DFT results

| crystal | space group | measured | method | formation energy [eV per atom] |
|---|---|---|---|---|
| Ba2TiO4 | P21/m | Ba2TiO4 (monoclinic, P21/c): formation enthalpy -2233.4 kJ/mol (298 K) | GGA-PBE | -2.97 |
| TlFeBr3 | Imma | - | r²SCAN | -0.79 |
| Sr2ScTaO6 | Fm-3m | - | GGA-PBE | -3.18 |
| Chevrel MgMo$_{6}$S$_{8}$ | - | - | r²SCAN | -0.89 |
| RbAlS$_{2}$ | #70 | - | r²SCAN+rVV10 | -1.51 |
| Na$_{3}$Sc$_{3}$Zr$_{2}$Se$_{10}$ | #8 | - | r²SCAN+rVV10 | -1.72 |
| TmIr$_{3}$B$_{3}$ | #176 | - | GGA-PBE | -0.49 |
| Eu$_{2}$OsH$_{6}$ | #225 | - | r²SCAN | -0.67 |